DFT results

crystal; symmetry; method; mean distance from the Pt site to its 10 nearest neighbours [Å]
IrPt3Si4; Pm, No. 6; PBE; 2.689